Computed values

Task: estimate the PET-OMAD-S (machine-learned potential) result for CaZnPH [R-3m] (remark: without LO-TO splitting).
Answer: highest phonon wavenumber at q = 0 (without LO–TO splitting) 1256 1/cm

Q: What does rMS-RPBEl give for the (10-10) surface of YAlSi [P-62m] (18.1 Å film)?
A: The work function φ is 2.9 eV.

Q: What does DFT-HSE06 give for a thin (100)-oriented layer of IrSi2Y2 (thickness t ≈ 13 Å (ordered-cell indices))?
A: The work function φ is 3.5 eV.

Task: estimate the r²SCAN+rVV10 result for substitutional P on the Te site (P_Te) (2-fold site) in Al5Sb3Te3 [Pm, #6] (substituted fraction x = 1/9).
Answer: energy of substitution 1.3 eV